DFT results

Within DFT-r2SCAN, Ti5Ni2Si2Ge2 in P3m1 is found to have an electronic DOS in a window of about ±0.4 eV centered on the Fermi energy of 0.874 states/eV per atom.